ordered In0.75Ga0.25Se0.5S0.5 (#160), at 3 GPa
functional: r2SCAN+D3(BJ)
remark: without LO-TO splitting
highest zone-center phonon frequency: 308 cm-1

PtK2S2 (#71), +2% biaxial strain in the (010) plane
functional: PBEsol
remark: without LO-TO splitting
highest zone-center phonon frequency: 347 cm-1

InPt2Sr2Si (#99)
functional: PBEsol
remark: without LO-TO splitting
highest zone-center phonon frequency: 275 cm-1

PdSrF6 (#166)
functional: PET-MAD-S 1.6+D3(BJ) (machine-learned potential)
remark: without LO-TO splitting
highest zone-center phonon frequency: 584 cm-1

BaBO3 (#1)
functional: r²SCAN
remark: without LO-TO splitting
highest zone-center phonon frequency: 1422 cm-1

Sc2AsTe (#194), -3% biaxial strain in the (0001) plane
functional: r²SCAN
remark: without LO-TO splitting
highest zone-center phonon frequency: 276 cm-1

AuH4WNS4 (#82)
functional: r2SCAN+D3(BJ)
remark: without LO-TO splitting
highest zone-center phonon frequency: 3380 cm-1

SnZrBa2O6 (#225), at 6 GPa
functional: PBEsol
remark: without LO-TO splitting
highest zone-center phonon frequency: 811 cm-1

AuNO3 (#167)
functional: SevenNet-l3i5 (machine-learned potential)
remark: without LO-TO splitting
highest zone-center phonon frequency: 1225 cm-1

NaBC (P63/mmc), -3% biaxial strain in the (0001) plane
functional: r²SCAN
remark: without LO-TO splitting
highest zone-center phonon frequency: 1212 cm-1

Be2SbN3 (#36), at 10 GPa
functional: PBEsol
remark: without LO-TO splitting
highest zone-center phonon frequency: 807 cm-1

HfNb3Ga2N2 (P3m1)
functional: PBEsol
remark: without LO-TO splitting
highest zone-center phonon frequency: 569 cm-1